monoclinic hafnium dioxide (space group P21/c), Ir_Hf, N↑ − N↓ equivalent to 0 μB at q = -5 and 1 μB at q = -6, higher-lying local minimum at q = -5
functional: r²SCAN
remark: the same atoms are lower as another defect; an unsure charge correction; one charge would lose its carrier to a band; the host also self-traps holes; such values missed their lab check
0 K emission peak width (FWHM) for capture of a VBM hole by the -6 charge state: 0.46 eV

beta-Si3N4 (space group P63/m), As on N's site, on the N site with 3 Si neighbours at a mean 1.74 Å, net spin 1 μB at charge +1 and 0 μB at charge 0, in a metastable form at charge +1
functional: HSE
remark: one charge is never the lowest (negative U); such values missed their lab check
full width at half maximum of the emission band at 0 K for electron capture at charge +1: 0.56 eV

diamond cubic silicon (space group Fd-3m), H_i, spin state with total moment 0 μB for defect charge +1 and 1 μB for defect charge 0
functional: HISS
remark: one charge is never the lowest (negative U); such values missed their lab check
full width at half maximum of the emission band at 0 K for electron capture at charge +1: 0.10 eV
0 K emission peak width (FWHM) for capture of a VBM hole by the 0 charge state: 0.11 eV